We ran DFT (r2SCAN) on ordered Hf1.5Ti0.5NbN3 [C2/m] (+3% [001] uniaxial strain, lateral dimensions fixed) and found that its density of electronic states g(E) within roughly 0.4 eV on either side of the Fermi level is 0.352 states/eV per atom, its elastic strain energy is 13.26 meV/atom and its σ_uniaxial (tensile > 0) is 12.85 GPa.
We ran DFT (r2SCAN) on silicon diselenide (SiSe2) [Pa-3] and found that its density of electronic states g(E) within roughly 0.4 eV on either side of the Fermi level is 0.358 states/eV per atom.
We ran DFT (r2SCAN) on rhenium tungsten molybdenum oxide (ReWMo2O12) [Imm2] and found that its density of electronic states g(E) within roughly 0.4 eV on either side of the Fermi level is 0.133 states/eV per atom.
When Pt3ZnO4 [Pm-3n] is calculated with DFT (r2SCAN), the density of electronic states g(E) within roughly 0.4 eV on either side of the Fermi level is 0.213 states/eV per atom.
When tantalum niobium selenide (TaNbSe5) [Imma] is calculated with DFT (r2SCAN), the density of electronic states g(E) within roughly 0.4 eV on either side of the Fermi level is 0.442 states/eV per atom.
We ran DFT (PBEsol) on scandium nickel silicide (Sc3NiSi3) [C2/m] ((001) biaxial strain, ε∥ = -4.5%, ε⊥ = 0) and found that its density of electronic states g(E) within roughly 0.4 eV on either side of the Fermi level is 0.557 states/eV per atom, its elastic strain energy is 68.60 meV/atom and its direction-averaged in-plane stress σip (positive for tension) is -16.48 GPa.
When Nb2WMoS8 [Cm] (-1.2% biaxial strain in the (100) plane) is calculated with DFT-LDA (remark: doubtful), the density of electronic states g(E) within roughly 0.4 eV on either side of the Fermi level is 0.437 states/eV per atom.
When ordered Ta1.5Nb1.5VN4 [P3m1] is calculated with LAK, the density of electronic states g(E) within roughly 0.4 eV on either side of the Fermi level is 0.084 states/eV per atom.